According to r²SCAN+rVV10, RbLaSeS [R3m] (at 600 K) has a median free path of the heat carriers of 9.4 nm, a median group velocity vg of the heat carriers of 1.8 km/s and a median phonon scattering time for heat-carrying modes of 4.9 ps. According to r²SCAN+rVV10, Janus SnSeS [P3m1] (at 600 K) has a median free path of the heat carriers of 25 nm, a median group velocity vg of the heat carriers of 2.7 km/s and a median phonon scattering time for heat-carrying modes of 7.7 ps.